ZnCrP2O7 (space group P1) by PBEsol → lowest optical phonon at the zone centre (negative if imaginary) 64.85 cm⁻¹